crystal & space group & case & theory & remark & result \\
\hline
AuGaS2 & Cc & - & EV93 & - & hole mass (harmonic mean over directions) 0.502 m_e \\
Cu2ZrS3 & P21/m & - & r2SCAN+D3(BJ)-ATM+SOC & doubtful & hole mass (harmonic mean over directions) 1.108 m_e \\
As2Cs2Ga2O & C2/m & - & r2SCAN & doubtful & hole mass (harmonic mean over directions) 1.580 m_e \\
HfO6SiSn2 & R3 & - & rMS-RPBEl & - & hole mass (harmonic mean over directions) 0.462 m_e \\
FrLiAg2S2 & C2/m & - & PBEsol & - & hole mass (harmonic mean over directions) 0.649 m_e; shear modulus (Hill average) 6.49 GPa; Young's modulus (Hill average) 16.44 GPa; highest zone-centre vibration of the computed cell 559.7 cm⁻¹; median energy of the optical transitions 5.031 eV; energy of mixing from FrLi3S2 and FrAg3S2 in the P-3m1 structure -20.40 meV/atom \\
I2SSr2 & C2/m & - & rVV10 & - & hole mass (harmonic mean over directions) 0.609 m_e \\
InGa3P3Sb & Pm & - & HSE06 & - & hole mass (harmonic mean over directions) 0.169 m_e \\
N2Se2Sr5 & C2/m & - & SG4 & - & hole mass (harmonic mean over directions) 1.436 m_e \\
ordered NaTa0.5Nb0.5O3 & R3 & - & PBEsol & doubtful: two programs disagree under PBEsol & hole mass (harmonic mean over directions) 4.190 m_e \\
SeTe2 & P6_3mc & 2D sheet, 2 layers & TASK & - & hole mass (harmonic mean over directions) 0.936 m_e \\
GeSSe & P2_1/c & - & r2SCAN+D3(BJ) & doubtful & hole mass (harmonic mean over directions) 1.347 m_e \\
ordered Li3PTe1.5Se2.5 & P1 & - & r2SCAN & - & hole mass (harmonic mean over directions) 0.952 m_e; shear modulus (Hill average) 9.40 GPa; Young's modulus (Hill average) 25.02 GPa; highest zone-centre vibration of the computed cell 431.7 cm⁻¹; energy of mixing from Li3PSe4 and Li3PTe4 in the Pmn21 structure 3.772 meV/atom; Poisson's ratio (Hill average) 0.331 \\
Ag2MgSe4Sn & C2 & - & HSE06 & - & hole mass (harmonic mean over directions) 0.368 m_e; median energy of the optical transitions 5.450 eV \\
BiInS & C2/m & 2D sheet, 2 layers & r2SCAN+D3(BJ)+SOC & - & hole mass (harmonic mean over directions) 0.207 m_e \\
IrLi4O4 & I4/m & - & TASK & not the ground state; doubtful & hole mass (harmonic mean over directions) 0.799 m_e \\
Br4I2Rb2Ti & C2/m & - & r2SCAN & doubtful & hole mass (harmonic mean over directions) 1.397 m_e \\
Sc5CuSe6S2 & R3m & - & PBEsol & - & hole mass (harmonic mean over directions) 0.950 m_e; energy of mixing from Sc5CuS8 and Sc5CuSe8 in the F-43m structure 2.157 meV/atom \\
AgBaCrTe3 & P2_1/m & - & r2SCAN & doubtful: the gap is so narrow that the bands may be inverted & hole mass (harmonic mean over directions) 0.382 m_e \\
ordered AlP0.4As0.6 & Imm2 & - & r2SCAN+D3(BJ) & - & hole mass (harmonic mean over directions) 0.408 m_e \\
AlCl6Co & C2 & - & HLE17 & doubtful & hole mass (harmonic mean over directions) 4.215 m_e \\
Hf3PtS8 & P2/m & sheet, 1 layer & TASK & - & hole mass (harmonic mean over directions) 0.573 m_e \\
K4Pt2TeSe3 & Cm & - & PBEsol & doubtful & hole mass (harmonic mean over directions) 1.549 m_e \\
ordered Rb2MgI0.5Cl0.5Br3 & C2/m & - & r2SCAN & doubtful & hole mass (harmonic mean over directions) 0.993 m_e \\
Al6AsN5 & P31m & - & PBEsol & doubtful & hole mass (harmonic mean over directions) 1.605 m_e \\
IrP4Rh & Pc & - & PBEsol & doubtful & hole mass (harmonic mean over directions) 0.324 m_e \\
PuBr3-type Br3Nd & - & 2D sheet, 1 layer & HSE06+D3(BJ) & - & hole mass (harmonic mean over directions) 0.595 m_e; largest spin moment on one atom 2.850 μB \\
Ca3Ga3HfIr3Ti2 & Imm2 & - & TM & - & hole mass (harmonic mean over directions) 0.892 m_e \\
ordered In0.5Al0.5Cl3 & C2 & - & r2SCAN+D3(BJ) & - & hole mass (harmonic mean over directions) 2.143 m_e \\
AgBiBrCs2I5 & I4mm & - & r2SCAN & - & hole mass (harmonic mean over directions) 0.358 m_e \\
Cr2KO8RbSr & R3m & - & PBEsol & doubtful & hole mass (harmonic mean over directions) 2.651 m_e \\
MoO4Zr & I4_1/amd & - & TM & - & hole mass (harmonic mean over directions) 2.050 m_e; largest spin moment on one atom 1.714 μB \\
ordered ZnAl1.5In0.5SiN4 & C2 & - & r2SCAN & doubtful & hole mass (harmonic mean over directions) 1.771 m_e \\